When a Heusler YCu2In(110) slab (Fm-3m) (d_slab = 9.2 Å) is calculated with HISS (remark: doubtful: the cells may differ in a second way, such as a distortion that only some of them made, so their differences needn't come from the stated change), the density of states within about 0.2 eV of the Fermi level is 0.359 states/eV per atom.
When Ba3SnCl2 (Immm) is calculated with r2SCAN, the density of states within about 0.2 eV of the Fermi level is 0.198 states/eV per atom.